Simulation summary

r2SCAN+rVV10 run on a-Si₀.₁₇C₀.₇₇N₀.₀₆ (2.705 g/cc) (remark: a learned potential made the glass; the alloy has partly unmixed; this method failed its lab check; its conductivities tend to be low) finished: Allen–Feldman κ at 600 K = 1.97 W/m-K